At the r²SCAN+rVV10 level, the monoclinic NiPS3 (001)/cubic ZnFe2O4 (111) interface shows a W_sep of 0.75 J/m^2, a closest atomic contact across the interface of 1.60 Å and an interface dipole Δ of 0.03 eV.

At the r²SCAN+rVV10 level, the tetragonal CuAlS2 (101)/perovskite YScO3 (001) interface shows a W_sep of 1.69 J/m^2, a closest atomic contact across the interface of 1.76 Å and an interface dipole Δ of 2.30 eV.